Computed values

| formula | symmetry | system | functional | remark | average electron effective mass [m0] | measured |
|---|---|---|---|---|---|---|
| CdZnSSe | P3m1 | at 4 GPa | GGA-PBEsol | - | 0.11 | - |
| hafnium zirconate | Pmmn, No. 59 | - | vdW-DF-cx | - | 0.91 | - |
| Na3In2CoO6 | C2/m | - | GGA-PBEsol | doubtful | 4.03 | - |
| B1 magnesium monoxide | - | -3% [111] uniaxial strain | GGA-PBE | - | 0.35 | - |
| gamma-copper monoiodide | - | -2.25% (111) biaxial strain | GGA-PBEsol | - | 0.14 | unstrained CuI (F-43m): electron mass 0.33 m_e |
| BiAl2LaO6 | R32, No. 155 | - | r²SCAN | - | 0.33 | - |
| GaAlCu2S4 | I-4, No. 82 | -2% (001) biaxial strain | PBE+D3 | - | 0.18 | - |
| BiAsSe2Te | R3m, No. 160 | - | GGA-PBE | - | 0.12 | - |
| β-quartz silicon(IV) oxide | - | +0.5% [0001] uniaxial strain | GGA-PBE | - | 0.52 | SiO2 (amorphous): electron mass 0.5 m_e (film, tunnelling effective mass, thermally grown thin oxide, Fowler-Nordheim tunnelling) |
| calcite-type AlBO3 | R-3c | - | GGA-PBE | - | 0.92 | - |
| Ta2O5 | Pmmn | - | GGA-PBEsol | - | 0.41 | - |
| Zn6S5Se | P3m1, No. 156 | - | GGA-PBE | - | 0.16 | - |
| Cs2Ge2Br3I3 | Cm | - | LAK | - | 0.09 | - |
| Al2ScLaO6 | R32, No. 155 | - | r²SCAN | - | 2.23 | - |
| GaAl2N3 | Cm | - | LDA | - | 0.28 | - |
| GeSi2O6 | C222, No. 21 | pressure: 6 GPa | GGA-PBE | - | 0.56 | - |